Calculated properties

* pre-reaction complex of the gas-phase protolysis TaF5 + HCl → TaClF4 + HF, calculated as a singlet: PW6B95-D3(BJ)//ωB97X-D3(BJ) (remark: not checked against measurements) enthalpy relative to the separated reactants at 298 K -24.3 kJ mol⁻¹
* decomposition of surface-bound H2O to surface-bound OH and H on Mo(110) with 8.0 coadsorbed O atoms per nm², surface cell area 1.12 nm²: harmonic transition-state theory on rev-vdW-DF2 (remark: this method missed its lab check on clean surfaces' barriers; the barrier may be too high, as the path starts above the reactants' lowest state) log10 of the forward rate constant in s⁻¹ at 200 °C 6.9, log10 of the forward rate constant in s⁻¹ at 300 °C 8.0, log10 of the forward rate constant in s⁻¹ at 400 °C 8.8, log10 of the reverse rate coefficient in s⁻¹ per surface site at 300 °C, for unit coverages of the reacting species -0.3
* gas-phase reaction Zr(MeCp)(NH2)3 → Zr(MeCp)(NH2)2 + NH2: a collision-limit estimate on CCSD(T)//PBE0-D3(BJ) (remark: not checked against measurements) common logarithm of an upper bound on the high-pressure-limit rate constant in s⁻¹ at 200 °C -24.6, common logarithm of an upper bound on the high-pressure-limit rate constant in s⁻¹ at 300 °C -17.1, common logarithm of an upper bound on the high-pressure-limit rate constant in s⁻¹ at 400 °C -11.9
* process HCS(g) + e⁻ → CS(g) + H⁺(g) + 2e⁻: PBE0-D3(BJ)//ωB97X-D3(BJ) (remark: not checked against measurements) reaction threshold energy from thermochemistry at 0 K 16.01 eV
* bare (100) face of TiN, reaction Ru(tmm)(CO)3 → Ru(tmm)(CO)2* + CO* (Ru(tmm)(CO)3 = tricarbonyl(trimethylenemethane)ruthenium) at a full inhibitor layer of benzotriazole (bound by benzotriazole → C6H4N3* + ½ H2; 5.0 per nm²), 1.78 nm² supercell, gas pressure 10 Pa: transition-state theory on r2SCAN+rVV10 (remark: not checked against measurements; a surface atom is drawn up, over an unknown barrier; from a constrained structure, not a true saddle; its electronic state is in doubt; with estimated vibrations) Arrhenius activation energy for reaction from the adsorbed state (250 °C) 5.93 eV, log10 of the prefactor of the reaction from the adsorbed state in s⁻¹ at 250 °C 11.3, lg(k/s⁻¹) for the reaction starting from the adsorbed state, 250 °C -45.8, log10 of the reaction probability at 250 °C -60.6
* Zr-doped wurtzite Al0.75Sc0.25N with Zr on 6.25% of cation sites and charge-compensating vacancies on 2.08% of cation sites, (0001) film, -3% biaxial strain, one Al32Sc12Zr3N48 SQS, single-domain: r2SCAN meta-GGA (remark: the same calculation in r2SCAN+rVV10 missed its lab check) d33,f (clamped film, out-of-plane) 6.46 pm/V
* Si(001)-(2×1):H with one Ga atom immediately below the reaction site, which is itself not part of the H coverage, reaction SiH2Cl2(g) → SiH2Cl* + Cl* (dissociative adsorption) at the two atoms of one dimer (bare Si and bare Si), 2.36 nm² surface cell: transition-state theory on rev-vdW-DF2//r2SCAN+rVV10 (remark: r2SCAN+rVV10 missed its lab check on barriers) base-10 logarithm of the per-site rate (s⁻¹, per free site) of barrier crossing from the gas at 1 Torr and 400 °C 1.1, base-10 logarithm of the per-site rate (s⁻¹, per free site) of barrier crossing from the gas at 1 Torr and 600 °C 1.3, base-10 logarithm of the per-site rate (s⁻¹, per free site) of barrier crossing from the gas at 1 Torr and 800 °C 1.4, base-10 logarithm of the per-site rate (s⁻¹, per free site) of barrier crossing from the gas at 1 Torr and 1000 °C 1.6, log10(k/s⁻¹) from the adsorbed state at 400 °C 9.3, log10(k/s⁻¹) from the adsorbed state at 600 °C 9.9
* monoclinic hafnia, Ar at an interstitial site (Ar_i), using elemental reference phases for the atomic chemical potentials: HSE06 hybrid DFT (remark: a lower state may be missing; not checked against measurements) formation energy ΔEf with the Fermi level at the center of the bandgap 7.05 eV, most stable charge state with the Fermi level at midgap 0.00 e, defect formation energy of the +2 charge state for EF at the valence band edge 3.80 eV, defect formation energy of the 0 charge state for EF at the valence band edge 7.05 eV, defect formation energy of the -1 charge state for EF at the valence band edge 12.50 eV
* gas-phase proton-transfer reaction SiCl4 + HI → SiCl3I + HCl: transition-state theory with Eckart tunneling on ωB97M-V//ωB97X-D3(BJ) (remark: this method missed its lab check on rates) base-10 logarithm of the high-pressure-limit probability of reaction per collision at 100 °C -29.4, base-10 logarithm of the high-pressure-limit probability of reaction per collision at 200 °C -23.9, base-10 logarithm of the high-pressure-limit probability of reaction per collision at 300 °C -20.3, base-10 logarithm of the high-pressure-limit probability of reaction per collision at 400 °C -17.7
* hole-induced peroxide defect (self-trapped holes, net charge +2) in amorphous In-Ga-Zn oxide of atomic ratio In:Ga:Zn = 1:1:2, on atoms within a few Å of an O site at the VBM, initial O–Zn bond lengths 1.83, 1.91 and 1.92 Å: HSE06 hybrid DFT (remark: a learned potential made the glass; not checked against measurements, and a related check on crystals missed; one site in one model) (+2/0) CTL below the CBM 1.88 eV, (+2/0) CTL above the VBM 0.63 eV
* RuH(PF3)* → RuH* + PF3* step on ruthenium/silicon-terminated CsCl-type RuSi(110): harmonic transition-state theory on RPBE//rev-vdW-DF2 log10 of the forward rate constant in s⁻¹ at 200 °C -0.2, log10 of the forward rate constant in s⁻¹ at 300 °C 2.0, log10 of the forward rate constant in s⁻¹ at 400 °C 3.6, log10 of the reverse rate coefficient in s⁻¹ per surface site at 300 °C, for unit coverages of the reacting species 5.5
* Al–amidinate bond cleavage on Al/Ni-terminated NiAl(110) (Al(iPr-amd)(CH3)* → Al(CH3)* + iPr-amd*), iPr-amd: N,N'-diisopropylacetamidinate: RPBE//rev-vdW-DF2 (remark: this method puts whole depositions too far uphill) ΔE_rxn (species adsorbed separately) 0.49 eV